## NaAlSi₃O₈ (space group No. 81)
r²SCAN, of the electrons alone, at long wavelengths results
refractive index: 1.496
birefringence: 0.008
experimental value: NaAlSi3O8 (albite, P-1): refractive index = 1.54, size of the birefringence = 0.008

## germanium monosulfide (space group No. 186)
r²SCAN, of the electrons alone, at long wavelengths results
refractive index: 2.337
birefringence: 0.849
experimental value: GeS (Pnma): refractive index = 3.267 (at 589 nm)

## NaLi₂BN₂ (space group No. 107)
r²SCAN, of the electrons alone, at long wavelengths results
refractive index: 1.795
birefringence: 0.231

## barium perrhenate (space group No. 148)
r²SCAN, of the electrons alone, at long wavelengths results
refractive index: 1.511
birefringence: 0.004

## K₄Ta₄Si₃O₁₈ (space group No. 215)
r²SCAN, of the electrons alone, at long wavelengths results
refractive index: 1.887
birefringence: 0.000

## WMo₂Te₂O₁₅ (space group No. 1)
r²SCAN, of the electrons alone, at long wavelengths results
refractive index: 2.477
birefringence: 0.107

## Mg2WRe2O12 (space group C2/c)
r²SCAN, of the electrons alone, at long wavelengths results
refractive index: 1.586
birefringence: 0.022

## rhombohedral perovskite caesium germanium chloride
r²SCAN, of the electrons alone, at long wavelengths results
refractive index: 1.879
birefringence: 0.048

## alpha-gallium trifluoride
r²SCAN, of the electrons alone, at long wavelengths results
refractive index: 1.492
birefringence: 0.009
experimental value: refractive index = 1.457 (at 589 nm, only one index listed)

## Sr₃CdZn₅O₉ (space group No. 9)
r²SCAN, of the electrons alone, at long wavelengths results
refractive index: 1.974
birefringence: 0.023

## LiHgB₃O₆ (space group No. 14)
r²SCAN, of the electrons alone, at long wavelengths results
refractive index: 1.715
birefringence: 0.216

## Li₂BiInS₄ (space group No. 13)
r²SCAN, of the electrons alone, at long wavelengths results
refractive index: 3.031
birefringence: 0.385

## lithium pertechnetate (space group No. 227)
PBEsol, of the electrons alone results
refractive index: 1.733
birefringence: 0.000

## fresnoite (Ba₂TiSi₂O₈)
r²SCAN, of the electrons alone results
refractive index: 1.778
birefringence: 0.030
experimental value: refractive index = 1.775 (fresnoite), size of the birefringence = 0.01 (fresnoite, single crystal, at 589 nm, synthetic)

## YBiO₂Se (space group No. 107)
r²SCAN, of the electrons alone, at long wavelengths results
refractive index: 2.759
birefringence: 0.178

## lanthanum aluminum oxide (space group No. 140)
r²SCAN, of the electrons alone, at long wavelengths results
refractive index: 2.098
birefringence: 0.021
experimental value: LaAlO3 (R-3c): refractive index = 2 (single crystal, at 611 nm)

## PbLaO2Cl (space group Cmcm)
r²SCAN, of the electrons alone, at long wavelengths results
refractive index: 2.135
birefringence: 0.091

## CaPb₂TeO₆ (space group No. 148)
r²SCAN, of the electrons alone, at long wavelengths results
refractive index: 2.200
birefringence: 0.056

## double perovskite Cs₂NaInF₆
r²SCAN, of the electrons alone, at long wavelengths results
refractive index: 1.510
birefringence: 0.000

## V₄WO₁₃ (space group No. 6)
r²SCAN, of the electrons alone, at long wavelengths results
refractive index: 2.279
birefringence: 0.441

## CaZn2N2 (space group P-3m1)
r²SCAN, of the electrons alone, at long wavelengths results
refractive index: 2.642
birefringence: 0.034

## rhenium sulfide selenide (space group No. 216)
r²SCAN, of the electrons alone results
refractive index: 3.656
birefringence: 0.000

## scheelite-type sodium pertechnetate
r²SCAN, of the electrons alone, at long wavelengths results
refractive index: 1.747
birefringence: 0.069

## Rb₂CuScBr₆ (space group No. 225)
r²SCAN, of the electrons alone results
refractive index: 2.010
birefringence: 0.000